Sc4MgAgGa2 (space group R-3m); r2SCAN; plasma frequency 2.58 eV; RMS Fermi velocity 2.53 ×10⁵ m/s; ρ_0λ product 20.1 ×10⁻¹⁶ Ω m²; lowest plasma frequency ω_p 2.57 eV; largest intraband plasma frequency 2.62 eV; ρ × λ (best axis) 19.6 ×10⁻¹⁶ Ω m²
Co1 Mo1 P2 Sr1 (space group I-4m2); r2SCAN; plasma frequency 2.04 eV; RMS Fermi velocity 2.14 ×10⁵ m/s; ρ_0λ product 28.3 ×10⁻¹⁶ Ω m²; lowest plasma frequency ω_p 1.37 eV; largest intraband plasma frequency 2.31 eV; ρ × λ (best axis) 22.6 ×10⁻¹⁶ Ω m²